compound	symmetry	case	functional	remark	result	observed
tetragonal CuTlTe2	P-4m2	-	DFT-PBEsol	-	softest optical mode frequency at q = 0 (negative if unstable) 35.27 cm-1	-
monoclinic Sc6ZrTiO2	Cm	-	DFT-PBEsol	-	softest optical mode frequency at q = 0 (negative if unstable) 106.1 cm-1	-
tetragonal GdNiO2	P4/mmm	-	MACE-MPA-0 (machine-learned potential)	-	softest optical mode frequency at q = 0 (negative if unstable) 56.91 cm-1	-
cubic Nb4Mn4Ni4Tl3Ga	P-43m	-	DFT-r2SCAN	not the ground state; doubtful	softest optical mode frequency at q = 0 (negative if unstable) -72.51 cm-1	-
tetragonal Rh2Pt2Ni3Al7	P4/mmm	-	MACE-MPA-0 (machine-learned potential)	-	softest optical mode frequency at q = 0 (negative if unstable) 43.40 cm-1	-
rhombohedral Cu6Ge	R-3m	-	MACE-MPA-0 (machine-learned potential)	-	softest optical mode frequency at q = 0 (negative if unstable) 76.86 cm-1	-
rhombohedral Ca3Ni2O6	R-3c	-	MACE-MPA-0 (machine-learned potential)	-	softest optical mode frequency at q = 0 (negative if unstable) 114.5 cm-1	-
cubic Sr6SnO8	Fm-3m	-	DFT-PBEsol	-	softest optical mode frequency at q = 0 (negative if unstable) 72.49 cm-1; direction-averaged optical dielectric constant 3.652; mean long-wavelength refractive index 1.911; birefringence n∥ − n⊥ relative to the optic axis 0.000	-
cubic MgAuSb	F-43m	biaxially strained by +1% in the (001) plane	DFT-r2SCAN	-	softest optical mode frequency at q = 0 (negative if unstable) 116.7 cm-1	-
orthorhombic zirconium silicate	Cmmm	-	DFT-PBEsol	-	softest optical mode frequency at q = 0 (negative if unstable) 133.7 cm-1; direction-averaged optical dielectric constant 4.588; mean long-wavelength refractive index 2.142	ZrSiO4 (phase not stated): electronic permittivity 3.8 (from refractive index squared), refractive index 1.96 (mean index)
cubic TiFe5	F-43m	-	EAM (force field)	-	softest optical mode frequency at q = 0 (negative if unstable) 86.38 cm-1	-
Cs2CdSbH	P21/m	-	PET-OMat-S (machine-learned potential)	-	softest optical mode frequency at q = 0 (negative if unstable) 26.44 cm-1	-
monoclinic CuSnBiSb	Pm	-	MACE-MPA-0 (machine-learned potential)	-	softest optical mode frequency at q = 0 (negative if unstable) 27.71 cm-1	-
cubic Sc2IrZn	Fm-3m	-	DFT (LDA)	-	softest optical mode frequency at q = 0 (negative if unstable) 113.7 cm-1	-
NaGaP	C2/m	-	DFT-PBEsol	-	softest optical mode frequency at q = 0 (negative if unstable) 98.50 cm-1	-
tetragonal Ge2OF2	P4_2/nmc	-	SevenNet-l3i5 (machine-learned potential)	doubtful: it relaxed to a cell whose proportions differ from the given one's by over 8%	softest optical mode frequency at q = 0 (negative if unstable) 30.62 cm-1	-